Calculated properties

a mean-field microkinetic model on rev-vdW-DF2 (worse than guessing on published processes) gives thermal ALD of copper on Cu(111) from Cu(1-dimethylamino-2-propoxide)2 with O$_{3}$ then H$_{2}$ as co-reactants (doses: 10 Pa for 2 s then 100 Pa for 10 s then 100 Pa for 10 s, with 5 s purges, dmap: 1-dimethylamino-2-propoxide) (remark: this model missed its lab check; deposition by the precursor itself is probably false at low temperatures; the precursor already loosens a ligand as it lands; the model has no sink for the precursor's carbon, so any that stays limits growth; saturation is unsure, as dense layers rebuild the surface; unlimited, CVD-like growth from an endless supply of gas) a net Cu growth per cycle at 200 °C of 14000 atoms/nm², a net Cu growth per cycle at 300 °C of 130000 atoms/nm² and a net Cu growth per cycle at 400 °C of 120000 atoms/nm².